When tantalum monoxide (R3̄m) is calculated with HSE06 hybrid DFT, the density of states N(E) averaged over approximately EF ± 0.2 eV is 0.361 states/eV per atom and the average Fermi velocity is 9.294 10⁵ m/s.

When SrHfV2O8 (C2/m) (-0.75% uniaxial strain along [001]) is calculated with rSCAN, the calculated minimum direct band gap is 3.524 eV.

We ran DFT (PBEsol) on NaLiZnSeS (Cm) and found that its one-third of the trace of the high-frequency dielectric tensor is 5.317 and its mean long-wavelength refractive index is 2.306.

When Ca₂Rh₃As (R3̄m) is calculated with SevenNet-l3i5 (machine-learned potential) (remark: without LO-TO splitting), the top zone-centre optical mode is 228 cm^-1.

When RbInO2 (R-3m) is calculated with DFT (PBEsol), the calculated electronic band gap is 2.16 eV.

We ran r2SCAN meta-GGA on InAlO2 (Pna21) (remark: without LO-TO splitting) and found that its top zone-centre optical mode is 931 cm^-1.

When RuW₂C₂N (Amm2) is calculated with HSE06 hybrid DFT, the heat of formation is 0.03 eV atom⁻¹.

We ran GAM on ordered Cd₀.₅Hg₀.₅Se₀.₅Te₀.₅ (R3m) (+3% isotropic strain within the (0001) plane) and found that its volume per atom is 37.0 Å³ per atom.

When VIrGe (F4̄3m) is calculated with optB86b-vdW, the calculated minimum direct band gap is 1.033 eV.

We ran r2SCAN+D3(BJ) on LiBiOSe (P4/nmm) (-2.25% isotropic strain within the (001) plane) and found that its volume per atom is 17.0 Å³ per atom.

We ran DFT (PBEsol) on Cd₄SnSe₅ (I4/mmm) (remark: without LO-TO splitting) and found that its top zone-centre optical mode is 164 cm^-1.

When Cu₂Al (I4/mmm) (cell parameters taken from Au₂Al) is calculated with r2SCAN meta-GGA (remark: without LO-TO splitting), the top zone-centre optical mode is 148 cm^-1.

When Cu2ZnSnSe3Te (Cm) (+2.4% biaxial strain in the (001) plane) is calculated with r2SCAN+SOC, the calculated electronic band gap is 0.00 eV.

We ran r2SCAN meta-GGA on SiGe7 (P-4m2) (-1% uniaxial strain along [110]) (remark: without LO-TO splitting) and found that its top zone-centre optical mode is 402 cm^-1.

We ran PET-MAD-S 1.6 (machine-learned potential) on ordered Hf₀.₅Zr₀.₅GeO₄ (Cmmm) and found that its modulus of rigidity (Hill average) is 124.2 GPa, its polycrystalline Young's modulus (Hill) is 316.1 GPa, its VRH Poisson's ratio is 0.272, its longitudinal acoustic velocity (polycrystalline average) is 7.624 km/s, its transverse sound velocity vt of the polycrystalline aggregate is 4.264 km/s and its θD from the mean sound velocity is 635.5 K.

We ran HISS on zinc gallate (Cmcm) (cell parameters taken from ZnAl₂O₄) and found that its calculated electronic band gap is 5.95 eV.

We ran BEEF-vdW on Mg₂Pb₅S₄Se₃ (R3m) and found that its conduction-band effective mass is 0.29 mₑ.

We ran WC on CaYIr₃Rh (R3m) and found that its calculated electronic band gap is 0.00 eV.

We ran rev-vdW-DF2 on HfGe2 (Fddd) and found that its density of states N(E) averaged over approximately EF ± 0.2 eV is 0.370 states/eV per atom.

We ran r2SCAN meta-GGA on RbIn₂TlSe₄ (P6̄m2) (+2% isotropic strain within the (101̄0) plane) (remark: without LO-TO splitting) and found that its top zone-centre optical mode is 205 cm^-1.

When Cs₂Li₃AgCl₄I₂ (P1) is calculated with r2SCAN+D3(BJ)-ATM+SOC (remark: doubtful: it includes the strain energy of another functional's geometry), the heat of formation is -1.78 eV atom⁻¹.

When CsKMnF₂Cl₄ (I4̄m2) is calculated with r2SCAN+SOC (remark: doubtful: it includes the strain energy of another functional's geometry), the enthalpy of mixing ΔH_mix from the I4/mmm end members Cs₂MnF₂Cl₄ and K₂MnF₂Cl₄ is 14.13 meV/atom.

We ran r2SCAN+D4 on Ga₄BAs₅ (R3m) ([112̄0] axis strained uniaxially by -0.5%) and found that its volume per atom is 20.6 Å³ per atom.

We ran DFT-LDA on VTaC2 (P4mm) (remark: doubtful: it includes the strain energy of another functional's geometry) and found that its heat of formation is -0.54 eV atom⁻¹.